DFT results

We ran r²SCAN on an O atom (bonded to 3 Ga; 2.77 Å from the defect) (the lower in shift of 2 such) at an O vacancy holding one H (charge +1; as H on metal; the missing O was bonded to 2 Ga and 1 Zn; nearest metals Ga at 2.0 Å, Ga at 2.0 Å, Zn at 2.6 Å, Ga at 3.1 Å and Ga at 3.3 Å) in amorphous oxide of Ga and Zn in the atomic ratio 5:1 (remark: not checked against measurements; a learned potential made the glass; without the cell's charged background, about 0.2 eV higher per unit of positive charge; with the core hole its sign may differ) and found that its initial-state ΔBE(O 1s) vs. the O mean in the defect-free film is -0.43 eV and its O 1s binding energy shift without final-state effects, relative to the same atom in the absence of the defect is 0.20 eV. We ran r²SCAN on an O atom (bonded to 4 Ga; to 3 Ga without the defect; 3.82 Å from the defect) at an O vacancy (charge +2; the missing O was bonded to 3 Ga; nearest metals Ga at 1.7 Å, Ga at 2.1 Å, Ga at 2.8 Å, Ga at 3.1 Å and Ga at 3.6 Å) in amorphous Ga$_{2}$O$_{3}$ (remark: not checked against measurements; a learned potential made the glass; includes a lasting rearrangement of the glass; without the cell's charged background, about 0.2 eV higher per unit of positive charge; with the core hole its sign may differ) and found that its initial-state ΔBE(O 1s) vs. the O mean in the defect-free film is 0.42 eV and its O 1s binding energy shift without final-state effects, relative to the same atom in the absence of the defect is 0.92 eV. When an O atom (bonded to 2 Ga and 1 Zn; 3.05 Å from the defect) at interstitial H (charge +1; as a hydroxyl; nearest metals Ga at 2.4 Å, Ga at 2.5 Å, Ga at 2.5 Å, Zn at 2.6 Å and In at 3.1 Å) in amorphous multicomponent oxide with In, Ga and Zn cations in a mole ratio of 1:3:2 is calculated with r²SCAN (remark: not checked against measurements; a learned potential made the glass; without the cell's charged background, about 0.2 eV higher per unit of positive charge; with the core hole its sign may differ), the initial-state ΔBE(O 1s) vs. the O mean in the defect-free film is 0.20 eV and the O 1s binding energy shift without final-state effects, relative to the same atom in the absence of the defect is 0.22 eV. We ran r²SCAN on an O atom (bonded to 2 In and 1 Zn; 3.85 Å from the defect) at an O vacancy holding one H (charge -1; as H on metal; the missing O was bonded to 3 In and 1 Zn; nearest metals Zn at 1.7 Å, In at 1.9 Å, In at 2.7 Å, Zn at 3.1 Å and In at 3.2 Å) in amorphous multicomponent oxide with In, Ga and Zn cations in a mole ratio of 5:1:6 (remark: not checked against measurements; a learned potential made the glass; metals trap two of the electrons, and in HSE06 such forms are almost never as stable as charge +1; without the cell's charged background, about 0.2 eV higher per unit of positive charge; with the core hole its sign may differ) and found that its initial-state ΔBE(O 1s) vs. the O mean in the defect-free film is -0.62 eV and its O 1s binding energy shift without final-state effects, relative to the same atom in the absence of the defect is -0.21 eV. We ran r²SCAN on an O atom (bonded to 2 In and 1 Ga; 3.68 Å from the defect) at an O vacancy (charge 0; the missing O was bonded to 1 In and 2 Ga; nearest metals In at 1.5 Å, Ga at 1.8 Å, Ga at 2.5 Å, Ga at 3.0 Å and Ga at 3.6 Å) in amorphous oxide of In and Ga in the atomic ratio 1:1 (remark: not checked against measurements; a learned potential made the glass; with the core hole its sign may differ) and found that its initial-state ΔBE(O 1s) vs. the O mean in the defect-free film is 0.14 eV and its O 1s binding energy shift without final-state effects, relative to the same atom in the absence of the defect is 0.23 eV. We ran r²SCAN on an O atom (bonded to 1 In, 1 Ga and 1 Zn; to 1 In and 2 Ga without the defect; 3.70 Å from the defect) at interstitial H (charge -1; as a hydroxyl; nearest metals Zn at 2.3 Å, Ga at 2.6 Å, In at 2.7 Å, In at 2.7 Å and In at 2.8 Å) in amorphous multicomponent oxide with In, Ga and Zn cations in a mole ratio of 1:2:1 (remark: not checked against measurements; a learned potential made the glass; metals trap two of the electrons, and in HSE06 such forms are almost never as stable as charge +1; includes a lasting rearrangement of the glass; without the cell's charged background, about 0.2 eV higher per unit of positive charge; with the core hole its sign may differ) and found that its initial-state ΔBE(O 1s) vs. the O mean in the defect-free film is -0.74 eV and its O 1s binding energy shift without final-state effects, relative to the same atom in the absence of the defect is -0.82 eV. We ran r²SCAN on an O atom (bonded to 3 Ga; 2.66 Å from the defect) at an O vacancy (charge 0; the missing O was bonded to 3 Ga; nearest metals Ga at 1.4 Å, Ga at 1.7 Å, Ga at 2.0 Å, Ga at 3.3 Å and Ga at 3.7 Å) in amorphous multicomponent oxide with In, Ga and Zn cations in a mole ratio of 1:4:1 (remark: not checked against measurements; a learned potential made the glass; includes a lasting rearrangement of the glass; with the core hole its sign may differ) and found that its initial-state ΔBE(O 1s) vs. the O mean in the defect-free film is 0.41 eV and its O 1s binding energy shift without final-state effects, relative to the same atom in the absence of the defect is 0.76 eV. When an O atom (bonded to 2 Ga and 1 Zn; 2.78 Å from the defect) at an O vacancy holding two H (charge 0; as two H on metals; the missing O was bonded to 1 Ga and 2 Zn; nearest metals Ga at 1.9 Å, Zn at 1.9 Å, Zn at 2.1 Å, Zn at 3.1 Å and Ga at 3.3 Å) in amorphous In-Ga-Zn oxide (In:Ga:Zn = 1:1:2) is calculated with r²SCAN (remark: not checked against measurements; a learned potential made the glass; with the core hole its sign may differ), the initial-state ΔBE(O 1s) vs. the O mean in the defect-free film is 0.21 eV and the O 1s binding energy shift without final-state effects, relative to the same atom in the absence of the defect is 0.03 eV.